Within r2SCAN, O3-NaRhO2 (space group R-3m) is found to have an in-plane electron effective mass m*$_{ab}$ of 0.87 m_0 and an electron m* (∥ c) of 1.2 m_0.

monoclinic CrBaSeO$_{6}$ (space group C2) was studied in r2SCAN, where its calculated minimum direct band gap equals 0.99 eV.